Within r²SCAN+rVV10, the reaction P=O + H2 → P(H)-OH of one molecule with one P=O bond in phosphorus-doped oxide (PSG) with 1 P per 8 Si (Si32P4O74 cell) (for one 1.45 Å P=O bond chosen for a low-energy transition state, attacked P bonded to 4 O, double-bonded O to 1 P) (remark: this method missed its lab check on reaction energies; the glass is a bond-switching model) is found to have a reaction energy relative to the gas-phase molecule and the pristine glass (negative = exothermic) of 0.54 eV.
Within HSE06 hybrid DFT, the F–H complex (F_O–H_i) in theta-aluminum oxide (charge +1, spin 1/2, on the O site with 3 Al at a mean 1.83 Å, about C1 symmetry, nucleus: F with 3 Al at 1.86 to 2.13 Å, part of the defect, 2.19 Å from the atom with the most spin) (remark: this charge is never the stable one; in a test radical the isotropic part was over 25% off the all-electron value) is found to have a ¹⁹F hyperfine A-tensor eigenvalue with the smallest absolute value of 307 MHz, a ¹⁹F hyperfine A-tensor eigenvalue with the second-largest absolute value of 308 MHz, a principal value of A(¹⁹F) with the largest magnitude of 448 MHz and a core-polarisation correction to a_iso(¹⁹F) of -24.2 MHz.
C at the Σ5 (001) twist grain boundary in bcc W (Γ = 1/1.00 atoms/nm²) was studied in GGA-PBEsol (remark: the same calculation in r2SCAN missed its lab check), where its minimum segregation energy over all sites, relative to an interstitial site in bulk W (negative if bound) equals -3.70 eV.
Within CCSD(T)//ωB97X-D3(BJ), the abstraction reaction Al(CH3)3 + F → Al(CH2)(CH3)2 + HF in the gas phase is found to have a reaction enthalpy ΔHr (298 K) of -158.3 kJ mol⁻¹.